DFT results

- Na5Cu3Ti4O12 (C2/m), window: 50 140: r²SCAN+U strength of the strongest infrared line between 50 and 140 cm⁻¹ 14 km/mol per formula unit, strength per volume of all the infrared lines between 50 and 140 cm⁻¹ 0.13 km/mol per Å³, share of the strongest infrared line between 50 and 140 cm⁻¹ in the strength of all 0.00 %, highest vibration at Γ, without the longitudinal shift 748 cm⁻¹